At the r²SCAN level, the (0001) surface of Zr5Pb3Sb (P63/mcm) (ending in Zr3Pb3 over Zr2Sb and, on the other side, ending in Zr2Sb over Zr3Pb3) shows a mean surface energy of 1.34 J/m² and a mean tensile surface stress averaged over directions of 1.4 N/m. According to r²SCAN, the (101) surface of Mn3Al5 (I4/mmm) (ending in half a plane of Mn over Al) has a surface energy of 1.73 J/m². According to HSE06, V_Be in LiBeN (P2₁/c, #14) has a transition level above valence band (0/-1) of 1.37 eV, a transition level below conduction band (0/-1) of 2.53 eV, a transition level above valence band (-1/-2) of 1.80 eV and a transition level below conduction band (-1/-2) of 2.10 eV. At the r²SCAN+rVV10 level, a (101̄) slab of YScTe₃ (P2₁/m, #11) (Te-terminated, with Te and Sc beneath) shows an outer atoms move out from slab middle (Te) of 0.06 Å. At the r²SCAN level, a (102) slab of chalcopyrite-type CuPN₂ (N-terminated, with Cu₂P₂N₂ beneath) shows an outer atoms move out from slab middle (N) of 0.27 Å. According to r²SCAN, V_Sr[0] in SrCa₆Ir (C2/c, #15) (under strontium-rich conditions) has a unrelaxed formation energy of 0.91 eV. According to HSE06, P on Ge's site next to a vacancy of O in α-quartz GeO2 (P3121) (remark: P_Ge–v_O(+3) has rearranged away from the named sites; P_Ge–v_O(+3) may not be converged) has a binding energy (positive if they attract) (Fermi level at the host's own trapped hole's level) of -0.97 eV. According to r²SCAN with HSE06 band edges, Y_Hf in monoclinic hafnium oxide has an emission width at 300 K (electron capture at charge 0) of 0.63 eV. At the r²SCAN level, a (100) slab of PtGaCrO₆ (P4₂nm, #102) (terminated by 3 O, with PtGaCr beneath) shows a tensile surface stress averaged over directions of 1.1 N/m. At the r²SCAN with HSE06 band edges level, Al on Sn's site in Mg2SnSiP4 (I-4) (remark: further charges may be stable) shows a unpaired electrons (charge 0) of 1 and a unpaired electrons (charge -1) of 0.00. According to r²SCAN+rVV10, the (001) surface of Cs2PSe5 (P-1) (ending in Se over Cs) has a surface energy of 0.37 J/m². According to PBE0, Hf on Al's site next to N on O's site in θ-Al2O3 (C2/m) has a transition level above valence band (+2/+1) of 1.18 eV, a transition level above valence band (+1/0) of 1.93 eV, a transition level above valence band (0/-1) of 6.56 eV and a transition level above valence band (-1/-2) of 6.69 eV. According to r²SCAN, a (100) slab of Hf₂Te (C2/m, #12) (Hf₂Te-terminated, with Te beneath) has a surface energy of 0.87 J/m². According to r²SCAN, the (101) surface of ErZnAsO (P4/nmm) (ending in Er over ZnO) (remark: 4f levels left out) has a filled surface states above valence top of 0.19 eV and a tensile surface stress averaged over directions of 0.6 N/m. At the HSE06 level, interstitial H in Ba2SrTeO6 (R-3) shows a transition level above valence band (+1/-1) of 3.87 eV and a transition level below conduction band (+1/-1) of 1.41 eV. According to r²SCAN+rVV10, BiAs₂ (C2/m, #12) has a formation energy of 0.03 eV per atom. At the r²SCAN with HSE06 band edges level, V_S in Ag₂GeS₃ (Cc, #9) (under growth conditions most conducive to the defect, on the 4a site at (0.14, 0.08, 0.4)) (remark: further charges may be stable) shows a formation energy with Fermi level in mid gap of 0.68 eV. According to r²SCAN with HSE06 band edges, Zr_La in LaV₃O₉ (P2₁/m, #11) has a zero phonon line (hole capture at charge 0) of 2.67 eV, a relaxation energy (hole capture at charge 0) of 0.80 eV, a mean phonon energy (hole capture at charge 0) of 76 meV, a classical barrier to nonradiative capture (hole capture at charge 0) of 1.09 eV, an emission peak if radiative (hole capture at charge 0) of 1.87 eV and an emission width at 300 K (hole capture at charge 0) of 0.61 eV. At the r²SCAN level, a (001) slab of CaCo₂P₂ (I4/mmm, #139) (Ca-terminated, with P beneath and, on the other side, P-terminated, with 2 Co beneath) shows a mean surface energy of 1.13 J/m² and a mean tensile surface stress averaged over directions of 1.6 N/m. At the r²SCAN with HSE06 band edges level, Ba_K in K₂HfH₆ (P6̄2m, #189) (atomic chemical potentials pinned by the products of host decomposition) (remark: further charges may be stable) shows a formation energy with Fermi level in mid gap of -0.45 eV. According to HSE06, the (001) surface of TiVO4 (C2/m) (ending in O over O and Ti, from the bulk band edges) has an electron affinity of 4.27 eV. According to r²SCAN with HSE06 band edges, Sᵢ in CdZn₂S₃ (Cc, #9) has an emission width at 300 K (electron capture at charge +1) of 0.36 eV. According to r²SCAN+rVV10, a (100) slab of Cs₃SbS₄·H₂O (P2₁/c, #14) (S-terminated, with Cs beneath) has a surface energy of 0.26 J/m². According to HSE06, a (110) slab of ordered ZnSe₀.₈₇₅S₀.₁₂₅ (F4̄3m, #216) (Zn₄Se₃S-terminated, with Zn₄Se₄ beneath, from the bulk band edges) has an electron affinity of 3.83 eV.